Calculated properties

Calculations on Cu2Al2Se3S (space group C2) with Boltzmann equation in the hybrid HSE06 yield an off-diagonal share of the lattice thermal conductivity at room temperature in an HSE06 BTE calculation of 1.87 %, a κph anisotropy ratio (max/min, 300 K, HSE06-BTE) of 1.08, a lattice thermal conductivity along the least conductive direction at room temperature (BTE, HSE06) of 5.29 W/(m·K), an average phonon linewidth as a percentage of frequency at room temperature from a BTE calculation at the HSE06 level of 2.55 % and a κl,avg (HSE06, T = 300 K) of 5.49 W/(m·K).